Simulation summary

At the rev-vdW-DF2//r²SCAN+rVV10 level, the reaction Mo(cht)(CO)3 → C10H7MoO3* + H* (by C-H scission; Mo(cht)(CO)3 = tricarbonyl(cycloheptatriene)molybdenum) at a full inhibitor layer of bis(dimethylamino)dimethylsilane (bound by SiMe2(NMe2)2 → SiC4H12N* + C2H6N*; 1.3 per nm²), less one molecule per cell, on bare W(110) (1.48 nm² cell) (remark: not checked against measurements) shows a transition-state energy (relative to the separated reactants) of -3.98 eV, an activation barrier (from the adsorbed state) of 0.61 eV, a shift of the transition-state energy by the inhibitor (inhibited less uninhibited surface, each at its best site) of 1.27 eV and a reaction energy (from the separated reactants to the adsorbed products) of -4.82 eV.
According to r²SCAN+rVV10, the reaction RuCpEt(CO)2 → C9H9O2Ru* + H* (by C-H scission; RuCpEt(CO)2 = dicarbonyl(cyclopentadienyl)(ethyl)ruthenium) at a full inhibitor layer of bis(dimethylamino)dimethylsilane (bound by SiMe2(NMe2)2 → SiC6H17N2* + ½ H2; 1.9 per nm²) on clean ruthenium (0001) surface (1.57 nm² periodic slab model) (remark: not checked against measurements; an unconfirmed saddle; the inhibitors move aside, over an unknown barrier) has a transition-state energy (relative to the separated reactants) of 0.31 eV, an activation barrier (from the adsorbed state) of 0.96 eV and a shift of the transition-state energy by the inhibitor (inhibited less uninhibited surface, each at its best site) of 3.35 eV.
At the HSE06-D3(BJ)//r²SCAN+rVV10 level, the reaction O-[C3H9Si]* + MoOCl4 → O-MoOCl3* + [C3H9Si]Cl at a full inhibitor layer of (dimethylamino)trimethylsilane (bound by SiMe3(NMe2) + H* → SiC3H9* + C2H7N; 2.8 per nm²), less one molecule per cell, on a-SiO<sub>2</sub> (4.1 OH/nm²) (1.45 nm² periodic slab model) (remark: not checked against measurements; from a constrained structure, not a true saddle; one patch of a glass that a learned potential made; the slab has a lower form) shows a transition-state energy (relative to the separated reactants) of 1.41 eV and an activation barrier (from the adsorbed state) of 2.16 eV.
At the rev-vdW-DF2//r²SCAN+rVV10 level, the reaction [C4H9S]* + Zr(NMe2)4 → NMe2* + [C4H9S]Zr(NMe2)3 (Zr(NMe2)4 = tetrakis(dimethylamido)zirconium) at a full inhibitor layer of butanethiol (bound by BuSH → C4H9S* + ½ H2; 5.6 per nm²) on clean TiN(100) (1.78 nm² periodic slab model) (remark: not checked against measurements; from a constrained structure, not a true saddle; the reference layer relaxed to a lower form) shows a transition-state energy (relative to the separated reactants) of 6.25 eV and an activation barrier (from the adsorbed state) of 6.73 eV.
At the optB88-vdW//r²SCAN+rVV10 level, the reaction O-H* + MoCl5 → O-MoCl4* + HCl at a full inhibitor layer of CF3C2H4SH (bound by CF3C2H4SH + OH* → C3H4SF3* + H2O; 2.7 per nm²) on a-Al<sub>2</sub>O<sub>3</sub> (7.2 OH/nm²) (1.11 nm² periodic slab model) (remark: not checked against measurements; an unconfirmed saddle; one patch of a glass that a learned potential made; other bonds change too; the slab has a lower form) shows a transition-state energy (relative to the separated reactants) of -0.07 eV, an activation barrier (from the adsorbed state) of 1.93 eV and a shift of the transition-state energy by the inhibitor (inhibited less uninhibited surface, each at its best site) of 1.16 eV.
At the rev-vdW-DF2 on r²SCAN+rVV10 geometries level, the reaction Si-O + HCl → Si-Cl + H-O of one molecule with one Si-O bond in Si<sub>2</sub>N<sub>2</sub>O in the amorphous state (averaged over 2 representative bonds) (remark: barely checked against measurements; a learned potential made the glass; probably about 0.2 eV too low, to judge by coupled cluster on molecules; many such bonds gave no path; the molecule may have easier ways to react; at some sites the attacked bond doesn't fully break) shows a transition-state energy (relative to the free gas and the empty glass) of 2.95 eV and an activation barrier (from the molecule's lowest state beside the bond) of 1.96 eV.
At the HSE06-D3(BJ)//r²SCAN+rVV10 level, the reaction [C2H3O2]* + Ru(EtCp)2 → EtCp* + [C2H3O2]Ru(EtCp)* (Ru(EtCp)2 = bis(ethylcyclopentadienyl)ruthenium) at a full inhibitor layer of acetic acid (bound by AcOH + OH* → C2H3O2* + H2O; 6.7 per nm²), less one molecule per cell, on amorphous HfO2 with 6.7 OH per nm² (1.19 nm² cell) (remark: not checked against measurements; from a constrained structure, not a true saddle; one patch of a glass that a learned potential made) shows a transition-state energy (relative to the separated reactants) of 4.20 eV and an activation barrier (from the adsorbed state) of 4.91 eV.
At the rev-vdW-DF2//r²SCAN+rVV10 level, the reaction [C4H10N]H* + Hf(NMe2)4 → [C4H10N]Hf(NMe2)3* + HNMe2 (Hf(NMe2)4 = tetrakis(dimethylamido)hafnium) at a full inhibitor layer of butylamine (bound by BuNH2 → C4H11N*; 1.7 per nm²) on a-Si<sub>3</sub>N<sub>4</sub> with an areal density of 4.3 per nm² for NH<sub>2</sub> and 4.3 per nm² for NH (1.16 nm² periodic slab model) (remark: not checked against measurements; an unconfirmed saddle; its edge-sharing tetrahedra may be unusually reactive; one patch of a glass that a learned potential made; other bonds change too; the slab has a lower form) shows a transition-state energy (relative to the separated reactants) of -0.19 eV and an activation barrier (from the adsorbed state) of 0.72 eV.
At the optB88-vdW//r²SCAN+rVV10 level, the reaction [C5H7O2]* + Hf(OiPr)4 → OiPr* + [C5H7O2]Hf(OiPr)3* (Hf(OiPr)4 = tetraisopropoxohafnium) at a full inhibitor layer of acetylacetone (enol) (bound by Hacac → C5H7O2* + ½ H2; 2.7 per nm²) on bare Cu(111) (1.48 nm² cell) (remark: not checked against measurements; an unconfirmed saddle) shows a transition-state energy (relative to the separated reactants) of -0.51 eV and an activation barrier (from the adsorbed state) of 0.74 eV.
At the HSE06-D3(BJ)//r²SCAN+rVV10 level, the reaction O-[C3H9Si]* + Ru(EtCp)2 → O-Ru(EtCp)* + [C3H9Si]EtCp (Ru(EtCp)2 = bis(ethylcyclopentadienyl)ruthenium) at a full inhibitor layer of (dimethylamino)trimethylsilane (bound by SiMe3(NMe2) + H* → SiC3H9* + C2H7N; 3.4 per nm²) on a-InGaZnO<sub>4</sub> (6.9 OH/nm²) (1.16 nm² periodic slab model) (remark: not checked against measurements; from a constrained structure, not a true saddle; one patch of a glass that a learned potential made; the slab has a lower form) shows a transition-state energy (relative to the separated reactants) of 5.92 eV.
At the r²SCAN on r²SCAN+rVV10 geometries level, the reaction Si-O + NH3 → Si-NH2 + H-O of one molecule with one Si-O bond in organosilicate glass (SiCOH) with 25% of its bridges as Si-CH<sub>2</sub>-Si (Si<sub>32</sub>C<sub>16</sub>O<sub>48</sub>H<sub>32</sub> model) (lowest value found among bonds of this type) (remark: barely checked against measurements; the glass is a bond-switching model; probably about 0.2 eV too low, to judge by coupled cluster on molecules) shows a transition-state energy (relative to the free gas and the empty glass) of 1.32 eV.
According to rev-vdW-DF2//r²SCAN+rVV10, the reaction Ru(EtCp)2 → Ru(EtCp)* + EtCp* (Ru(EtCp)2 = bis(ethylcyclopentadienyl)ruthenium) at a full inhibitor layer of aniline (bound by aniline → C6H6N* + ½ H2; 2.0 per nm²), less one molecule per cell, on clean cobalt (0001) surface (1.47 nm² periodic slab model) (remark: not checked against measurements; from a constrained structure, not a true saddle; the top may be a constrained point on the way into the layer) has a transition-state energy (relative to the separated reactants) of -0.32 eV, an activation barrier (from the adsorbed state) of 0.55 eV and a shift of the transition-state energy by the inhibitor (inhibited less uninhibited surface, each at its best site) of 0.07 eV.